DFT results

When Ru$_2$IrCo$_3$Ni$_2$ (Pmmm) ((001) biaxial strain, ε = +1.5%) is calculated with PBEsol, the density of states within about 0.2 eV of the Fermi energy is 1.228 states/eV per atom, the DOS spin polarization near E$_F$ is -11.19 %, the largest on-site spin moment is 1.604 Bohr magnetons, the E$_{strained}$ − E$_{unstrained}$ is 5.849 meV atom⁻¹ and the average in-plane stress (tensile positive) is 5.363 GPa.

When MnIr$_2$Ge (Fm-3m) is calculated with HSE06, the density of states within about 0.2 eV of the Fermi energy is 0.233 states/eV per atom, the DOS spin polarization near E$_F$ is 95.60 % and the largest on-site spin moment is 4.070 Bohr magnetons.